* Si4C (C2), As substituting for Si (site 4 of 5), 1 in 32: r²SCAN ΔE_sub 1.49 eV
* Y2RhPd (P4/mmm), neutral Pd vacancy, 32-atom cell: r²SCAN average outward movement of the atoms coordinating the defect site -0.007 Å, max. displacement of host atoms 0.015 Å
* Ca2CoTeO6 (P21/c), (010) surface, 5.6 Å film: r2SCAN+rVV10 E_surf 1.45 J/m^2
* Ti3AsN (Cmcm), neutral As vacancy, 30-atom cell, from the pure elements: PET-OMAD-S (machine-learned potential) E_f 3.25 eV
* SrZrO3 (C2/c), (001) surface, 5.5 Å film: r²SCAN E_surf 0.94 J/m^2
* RbAu2PSe4 (I222), (100) surface, 12.8 Å film: r²SCAN computed bandgap energy 1.79 eV
* CdCoOS (P4/nmm): GGA-PBEsol min. optical phonon freq. at Γ (imag. as negative) 25.16 1/cm
* Zr₄CO (Pnc2), neutral Zr vacancy (next to 1 C and 2 O), 24-atom cell: r²SCAN average outward movement of the atoms coordinating the defect site 0.086 Å, max. displacement of host atoms 0.148 Å
* Y2Fe2CSi2 (C2/m): GGA-PBEsol bulk modulus B 139 GPa
* Mg2CdZn3Te6 (P1), In substituting for Mg (site 2 of 2), 1 in 4: GGA-PBEsol ΔE_sub 1.80 eV
* SrAu₃ (R-3m), (11-20)-oriented surface, 4.7 Å film: r2SCAN+SOC electronic density of states near the Fermi level (within about 0.2 eV) 0.268 states/eV per atom
* Ti₂TaSb (P4/mmm), (110)-oriented surface, 9.7 Å film: r²SCAN work function Φ 4.32 eV